Calculated properties

[r2SCAN] Cu6 In1 Si1 [Pmm2], neutral Si_Cu (site 4 of 4), relative to the pure elements, supercell of 32 atoms: energy of formation = 0.62 eV
[r2SCAN] Ga3 Pd2 Rh1 Sc3 [P-62m], neutral Hᵢ, relative to the pure elements, supercell of 27 atoms: energy of formation = 0.08 eV